{"formula": "K2NaAuO", "sg": "P4/mmm", "xc": "MACE-MPA-0 (machine-learned potential)", "G_Hill [GPa]": 14.32, "Young's modulus E in the Hill approximation [GPa]": 35.89, "single-crystal elastic constant C11 [GPa]": 41.35, "single-crystal elastic constant C12 [GPa]": 7.08, "single-crystal elastic constant C13 [GPa]": 16.72, "single-crystal elastic constant C33 [GPa]": 63.07}
{"formula": "rhombohedral Ga4CdAs4S", "sg": "R3m", "xc": "DFT-r2SCAN", "remark": "without LO-TO splitting", "maximum zone-center phonon frequency (no LO-TO splitting) [cm^-1]": 351}
{"formula": "tetragonal zinc iron nitride ZnFe7N2", "sg": "I4/mmm", "xc": "DFT-r2SCAN", "remark": "without LO-TO splitting", "maximum zone-center phonon frequency (no LO-TO splitting) [cm^-1]": 711}
{"formula": "monoclinic Sb2N4SeS3", "sg": "Cm", "xc": "rVV10", "D(E) averaged from about 0.4 eV below to about 0.4 eV above E_F [states/eV per atom]": 0.371, "G_Hill [GPa]": 7.25, "Young's modulus E in the Hill approximation [GPa]": 19.03, "mixing enthalpy with respect to C2/m SbN2Se2 and C2/m SbN2S2 [meV atom⁻¹]": 1.472, "ν_H": 0.313}
{"formula": "cubic Mg2LiAg intermetallic", "sg": "Fm-3m", "xc": "DFT-r2SCAN", "theoretical bandgap energy [eV]": 0.00}
{"formula": "tetragonal Be4CdSSe4", "sg": "I-4m2", "xc": "DFT-r2SCAN", "volume [A^3/atom]": 18.6}
{"formula": "orthorhombic CaScZn4 intermetallic", "sg": "Pmmm", "case": "(001)-plane biaxial strain: +1%", "xc": "DFT-PBEsol", "D(E) averaged from about 0.2 eV below to about 0.2 eV above E_F [states/eV per atom]": 0.586, "elastic strain energy [meV atom⁻¹]": 1.442, "average in-plane normal stress (+ tensile, − compressive) [GPa]": 1.263}
{"formula": "tetragonal calcium sulphate", "sg": "I41/amd", "xc": "PET-OMAD-S (machine-learned potential)", "single-crystal elastic constant C44 [GPa]": 40.85, "ν_H": 0.309, "aggregate compressional wave velocity V_P [km s⁻¹]": 6.248, "isotropic aggregate V_S [km s⁻¹]": 3.284, "Debye temperature from elastic constants [K]": 473.8, "lab value": "CaSO4 (anhydrite, Cmcm): Poisson's ratio 0.27 (isotropic polycrystal average), longitudinal speed of sound 6.09 km/s (polycrystal, pore-free evaporite rock, mean value), transverse speed of sound 3.13 km/s (isotropic polycrystal average)"}
{"formula": "tetragonal cesium potassium sulfide CsK3S2", "sg": "P-4m2", "xc": "DFT-PBEsol", "theoretical direct band gap [eV]": 2.193}
{"formula": "tetragonal copper(II) oxide", "sg": "P42/mmc", "case": "(100)-plane biaxial strain: +3%", "xc": "LDA (VWN)", "D(E) averaged from about 0.2 eV below to about 0.2 eV above E_F [states/eV per atom]": 0.572, "mean Fermi speed [10⁵ m/s]": 2.867}
{"formula": "YTeBr", "sg": "Pmmn", "xc": "DFT (LDA)", "harmonic average of the effective mass of holes over crystal directions [m_0]": 0.415, "G_Hill [GPa]": 10.28, "Young's modulus E in the Hill approximation [GPa]": 27.43, "ν_H": 0.334}
{"formula": "monoclinic tantalum tungsten molybdenum phosphide TaWMoP3", "sg": "Cm", "xc": "WC", "D(E) averaged from about 0.2 eV below to about 0.2 eV above E_F [states/eV per atom]": 0.499}
{"formula": "rhombohedral Al2In2As3Sb", "sg": "R3m", "xc": "PET-OMat-S (machine-learned potential)", "G_Hill [GPa]": 25.33, "Young's modulus E in the Hill approximation [GPa]": 65.19, "single-crystal elastic constant C11 [GPa]": 86.43, "single-crystal elastic constant C12 [GPa]": 32.01, "single-crystal elastic constant C13 [GPa]": 30.20, "single-crystal elastic constant C33 [GPa]": 101.6}
{"formula": "tetragonal silver mercury indium sulfide AgHg2InS4", "sg": "I-42m", "case": "uniaxially strained by +3% along [001]", "xc": "DFT-r2SCAN", "volume [A^3/atom]": 25.4}
{"formula": "YN", "sg": "P63/mmc", "case": "+4.5% shear strain between [1-100] and [11-20]", "xc": "DFT-PBEsol", "remark": "doubtful", "low-frequency dielectric constant": 64.1}
{"formula": "YLi5F8", "sg": "I-4m2", "xc": "DFT-r2SCAN", "remark": "without LO-TO splitting", "maximum zone-center phonon frequency (no LO-TO splitting) [cm^-1]": 560}
{"formula": "tetragonal LaScZn2 intermetallic", "sg": "P4/mmm", "xc": "DFT-r2SCAN", "lowest zone-centre optic mode frequency (negative when imaginary) [cm^-1]": 88.26}
{"formula": "tetragonal lanthanum molybdenum gallium carbide LaMo2Ga2C", "sg": "P4/mmm", "xc": "DFT-r2SCAN", "lowest zone-centre optic mode frequency (negative when imaginary) [cm^-1]": 125.8}
{"formula": "orthorhombic SrBaAl2 intermetallic", "sg": "Amm2", "xc": "DFT-PBEsol", "bulk modulus B [GPa]": 26}
{"formula": "orthorhombic AlGa3AsSbP2", "sg": "Pmm2", "xc": "DFT-HSE06", "theoretical bandgap energy [eV]": 1.20}
{"formula": "trigonal zinc silicon nitride", "sg": "P3m1", "xc": "mTASK", "harmonic average of the effective mass of holes over crystal directions [m_0]": 0.769}
{"formula": "Be2Zn3S2Se3", "sg": "R3m", "xc": "DFT-r2SCAN", "density [g/cc]": 4.432, "nearest-neighbor distance averaged over all atoms [Å]": 2.261, "a [Å]": 3.788, "length of lattice vector c [Å]": 46.61, "⟨d_NN⟩ (Be site, 4-fold coordination) [Å]": 2.251}
{"formula": "K2CdSiS4", "sg": "C2", "xc": "DFT-HSE06", "bulk modulus B [GPa]": 29}
{"formula": "tetragonal Tl2MgSiS4", "sg": "I-42m", "xc": "DFT-PBEsol", "volume [A^3/atom]": 23.1}
{"formula": "CsKCdO2", "sg": "C2/m", "xc": "r2SCAN+D3(BJ)-ATM", "electron band mass [m_0]": 0.41}
{"formula": "CdHgSeTe", "sg": "R3m", "case": "+1% biaxial strain in the (0001) plane", "xc": "HSE12", "volume [A^3/atom]": 32.4}
{"formula": "tetragonal CrPb2 intermetallic", "sg": "I4/mmm", "xc": "DFT-PBEsol", "remark": "not the ground state", "D(E) averaged from about 0.2 eV below to about 0.2 eV above E_F [states/eV per atom]": 0.757, "mean Fermi speed [10⁵ m/s]": 5.484, "near-E_F spin polarization [%]": 29.65, "maximum spin magnetic moment on a single atom [μ_B]": 3.706}
{"formula": "monoclinic Ti4Si3Ge", "sg": "C2/m", "xc": "PET-MAD-S 1.6 (machine-learned potential)", "G_Hill [GPa]": 39.65, "Young's modulus E in the Hill approximation [GPa]": 107.7, "ν_H": 0.358, "aggregate compressional wave velocity V_P [km s⁻¹]": 6.068, "isotropic aggregate V_S [km s⁻¹]": 2.856, "Debye temperature from elastic constants [K]": 389.1}
{"formula": "tetragonal Zn2PSe4", "sg": "I-42m", "xc": "DFT-HSE06", "D(E) averaged from about 0.2 eV below to about 0.2 eV above E_F [states/eV per atom]": 0.380}
{"formula": "rhombohedral CdPbSSe", "sg": "R3m", "xc": "DFT-r2SCAN", "density [g/cc]": 7.249, "nearest-neighbor distance averaged over all atoms [Å]": 2.847, "a [Å]": 4.111, "length of lattice vector c [Å]": 20.22, "⟨d_NN⟩ (Cd site, 6-fold coordination) [Å]": 2.815}
{"formula": "trigonal NiPtPb2 intermetallic", "sg": "P-3m1", "xc": "DFT-r2SCAN", "lowest zone-centre optic mode frequency (negative when imaginary) [cm^-1]": 95.52}
{"formula": "rhombohedral RbAsTe2", "sg": "R3m", "xc": "PBEsol+D3(BJ)", "harmonic average of the effective mass of holes over crystal directions [m_0]": 0.806}